cesium yttrium cadmium selenide CsYCdSe₃ in Cmcm, #63 / r2SCAN+rVV10 / max. principal κ_L (300 K, BTE, r2SCAN) 2.10 W/mK
L21 Co₂VAl, temperature: 300 / DFT (r2SCAN) (remark: without scattering by electrons or spins; metallic, and in good metals electrons carry most of the heat; the lattice part leaves out scattering by electrons, so may be too high) / max. principal κ_L (300 K, BTE, r2SCAN) 40.53 W/mK / isotope-pure κ_ph at room temperature, averaged over directions (BTE, r2SCAN) 40.54 W/mK / lattice thermal conductivity κ_a at room temperature from r2SCAN BTE calculations 40.53 W/mK / lattice thermal conductivity along the b axis at room temperature (BTE, r2SCAN) 40.53 W/mK / κ_ph ∥ c (300 K, BTE, r2SCAN) 40.53 W/mK
Cu₂SnSe₂S in Cc, #9, temperature: 300 / DFT (r2SCAN) (remark: without scattering by electrons) / max. principal κ_L (300 K, BTE, r2SCAN) 3.96 W/mK / isotope-pure κ_ph at room temperature, averaged over directions (BTE, r2SCAN) 3.76 W/mK / lattice thermal conductivity κ_a at room temperature from r2SCAN BTE calculations 3.89 W/mK / lattice thermal conductivity along the b axis at room temperature (BTE, r2SCAN) 3.46 W/mK / κ_ph ∥ c (300 K, BTE, r2SCAN) 3.84 W/mK
wolframite-type ScNbO₄ in P2/c, #13 / DFT (r2SCAN) / max. principal κ_L (300 K, BTE, r2SCAN) 10.48 W/mK
ordered Hg₀.₂₅Zn₀.₇₅Te in I4̄2m, #121, temperature: 300 / DFT (r2SCAN) / max. principal κ_L (300 K, BTE, r2SCAN) 2.95 W/mK / isotope-pure κ_ph at room temperature, averaged over directions (BTE, r2SCAN) 2.88 W/mK / relative weight of four-phonon processes in the scattering of heat-conducting phonons at room temperature (r2SCAN Boltzmann transport) 21.6 % / phonon mean-free-path at a normalised accumulated thermal conductivity of 0.5 at room temperature (Peierls–Boltzmann equation, r²SCAN) 73.8 nm / lattice thermal conductivity κ_a at room temperature from r2SCAN BTE calculations 2.95 W/mK / lattice thermal conductivity along the b axis at room temperature (BTE, r2SCAN) 2.95 W/mK
orthorhombic LiGaS₂ / DFT (r2SCAN) / max. principal κ_L (300 K, BTE, r2SCAN) 13.44 W/mK / κ_L(isotopically pure)/κ_L(natural) − 1 (r2SCAN, 300 K) 2.31 %
bridgmanite (MgSiO3) in Pnma / DFT (r2SCAN) / max. principal κ_L (300 K, BTE, r2SCAN) 16.09 W/mK
Al2O3 in Pbcn / r2SCAN+rVV10 / max. principal κ_L (300 K, BTE, r2SCAN) 25.01 W/mK / isotope effect P = κ_pure/κ_nat − 1 on the lattice thermal conductivity at room temperature in vdW-corrected r2SCAN 0.23 %
ilmenite-type MgSnO₃ / DFT (r2SCAN) / max. principal κ_L (300 K, BTE, r2SCAN) 14.02 W/mK / κ_L(isotopically pure)/κ_L(natural) − 1 (r2SCAN, 300 K) 2.42 %
silver cadmium aluminum telluride AgCdAlTe₃ in Cm, #8 / r2SCAN+rVV10 / max. principal κ_L (300 K, BTE, r2SCAN) 2.04 W/mK
copper magnesium aluminum selenide CuMg₂AlSe₄ in I4̄2m, #121 / DFT (r2SCAN) / max. principal κ_L (300 K, BTE, r2SCAN) 5.65 W/mK
CaLaMgTaO6 in Pc / DFT (r2SCAN) / max. principal κ_L (300 K, BTE, r2SCAN) 3.68 W/mK